## Tb2SiCl2 (P-3m1, no. 164), Va_Cl center, in the growth that favours it most
r2SCAN+rVV10 with HSE06 band edges results
formation energy in the +1 charge state with the Fermi level at the valence band maximum: 0.81 eV
formation energy in the 0 charge state with the Fermi level at the valence band maximum: 0.99 eV